First-principles data

crystal; space group; case; experimental value; theory; remark; result
tetragonal Al4AsSe3; I4/mmm; at the lattice parameters of Al4AsS3; -; DFT (r2SCAN); -; lowest optical phonon at the zone centre (negative if imaginary) 94.36 cm⁻¹
rhombohedral In4BSb5; R3m; -; -; DFT (PBEsol); -; lowest optical phonon at the zone centre (negative if imaginary) 24.79 cm⁻¹
rhombohedral AcInF6; R-3m; external pressure of 8 GPa; -; DFT (r2SCAN); -; "lowest optical phonon at the zone centre (negative if imaginary) -130.8 cm⁻¹; mean electronic relative permittivity 2.575; long-wavelength refractive index (mean over directions) 1.605; birefringence (extraordinary less ordinary index) 0.032"
rhombohedral ZnSiO3; R3c; -; ZnSiO3 (amorphous): refractive index = 1.65 (at 589 nm); DFT (r2SCAN); -; "lowest optical phonon at the zone centre (negative if imaginary) 103.7 cm⁻¹; mean electronic relative permittivity 3.722; long-wavelength refractive index (mean over directions) 1.929; birefringence (extraordinary less ordinary index) -0.026"
orthorhombic PtCo2; Cmcm; -; -; DFT (r2SCAN); -; lowest optical phonon at the zone centre (negative if imaginary) 86.62 cm⁻¹
trigonal CdHg2Se3; P3m1; -; -; DFT (PBEsol); -; lowest optical phonon at the zone centre (negative if imaginary) 21.07 cm⁻¹
trigonal SrCoO6Br; P312; uniaxial [0001] strain of +0.5%; -; DFT (r2SCAN); -; "lowest optical phonon at the zone centre (negative if imaginary) 124.5 cm⁻¹; mean electronic relative permittivity 5.090; long-wavelength refractive index (mean over directions) 2.256"
rhombohedral Na2ScO6I; R-3; -; -; hybrid DFT (HSE06); -; lowest optical phonon at the zone centre (negative if imaginary) 70.69 cm⁻¹
chalcopyrite ZnSiN2; -; ε_biax = -1% in the (110) plane; ZnSiN2 (Pna21): refractive index = 2.205 (film, at 676.4 nm, along c, TE max guided mode, assumed to be n_z); DFT (PBEsol); -; "lowest optical phonon at the zone centre (negative if imaginary) 178.6 cm⁻¹; mean electronic relative permittivity 5.242; long-wavelength refractive index (mean over directions) 2.289"
trigonal MnNi3Ga2; P-3m1; ε_biax = -0.75% in the (0001) plane; -; DFT (r2SCAN); -; lowest optical phonon at the zone centre (negative if imaginary) 87.41 cm⁻¹
rhombohedral MoSbF6; R-3; -; -; PBEsol0; doubtful: it relaxed to a cell whose proportions differ from the given one's by over 8%; lowest optical phonon at the zone centre (negative if imaginary) 63.74 cm⁻¹
rhombohedral ordered Ga0.25Al0.75Sb0.25As0.75; R3m; uniaxial [1-100] strain of -2.4%; -; DFT (PBEsol); -; lowest optical phonon at the zone centre (negative if imaginary) 41.38 cm⁻¹
Hg2ZnSe2Te; I-4m2; -; -; DFT (r2SCAN); -; lowest optical phonon at the zone centre (negative if imaginary) 13.78 cm⁻¹
cubic Fe3S4; Fd-3m; -; -; DFT (PBEsol); doubtful; lowest optical phonon at the zone centre (negative if imaginary) -99.43 cm⁻¹
FeAl; Imma; +3% biaxial strain in the (001) plane; -; DFT (PBEsol); -; lowest optical phonon at the zone centre (negative if imaginary) 156.2 cm⁻¹
ScRh2NiB; P4/mmm; -; -; rev-vdW-DF2; -; lowest optical phonon at the zone centre (negative if imaginary) 105.0 cm⁻¹
tetragonal SrAgO2; P4/mmm; -; -; DFT (r2SCAN); -; lowest optical phonon at the zone centre (negative if imaginary) 98.87 cm⁻¹
tetragonal Nb4Rh4Ga2BiSb; I-4; -; -; DFT (PBEsol); -; lowest optical phonon at the zone centre (negative if imaginary) 93.51 cm⁻¹
monoclinic LiC2O2; C2/m; ε_biax = +1% in the (010) plane; -; HISS; -; lowest optical phonon at the zone centre (negative if imaginary) 93.11 cm⁻¹
tetragonal CdCl2; I-42d; -; -; DFT (PBEsol); -; lowest optical phonon at the zone centre (negative if imaginary) 42.08 cm⁻¹
Cd3Zn3S4Se2; P3m1; -; -; DFT (r2SCAN); -; lowest optical phonon at the zone centre (negative if imaginary) 27.33 cm⁻¹
trigonal LaScCu2Ga2; P-3m1; external pressure of 3 GPa; -; DFT (PBEsol); -; lowest optical phonon at the zone centre (negative if imaginary) 81.11 cm⁻¹
orthorhombic Au3Cu5; Cmmm; -; -; DFT (r2SCAN); -; lowest optical phonon at the zone centre (negative if imaginary) 61.34 cm⁻¹
orthorhombic BiN2F5; Immm; +3.6% shear deformation between [010] and [100]; -; rVV10; -; lowest optical phonon at the zone centre (negative if imaginary) 39.33 cm⁻¹
MgLaAuGa; F-43m; -; -; hybrid DFT (HSE06); -; lowest optical phonon at the zone centre (negative if imaginary) 73.93 cm⁻¹
HfCr2N; P4/nmm; on the lattice of HfV2N; -; hybrid DFT (HSE06); -; lowest optical phonon at the zone centre (negative if imaginary) -159.0 cm⁻¹
LaCo2Al; R-3m; -; -; hybrid DFT (HSE06); -; lowest optical phonon at the zone centre (negative if imaginary) 62.83 cm⁻¹
hexagonal Zr2AgAuZn2; P-6m2; external pressure of 5 GPa; -; hybrid DFT (HSE06); -; lowest optical phonon at the zone centre (negative if imaginary) 80.66 cm⁻¹
tetragonal TaP; I41md; -3.6% strain along [001], no Poisson relaxation; -; DFT (r2SCAN); -; lowest optical phonon at the zone centre (negative if imaginary) 149.2 cm⁻¹
orthorhombic InGaS3; Cmc21; -; -; r2SCAN+D3(BJ); -; lowest optical phonon at the zone centre (negative if imaginary) 42.87 cm⁻¹
GaAl6Sb7; I-4m2; -; -; PET-OMat-S (machine-learned potential); -; "lowest optical phonon at the zone centre (negative if imaginary) 38.82 cm⁻¹; mean lattice thermal conductivity at 300 K 25.35 W/(m K); lattice thermal conductivity across the c axis at 300 K 28.73 W/(m K); mean lattice thermal conductivity at 300 K with a single isotope of each element 25.74 W/(m K)"
orthorhombic Ta4ZrNbW2Co4; Amm2; ε_biax = +0.75% in the (001) plane; -; DFT (r2SCAN); -; lowest optical phonon at the zone centre (negative if imaginary) 78.18 cm⁻¹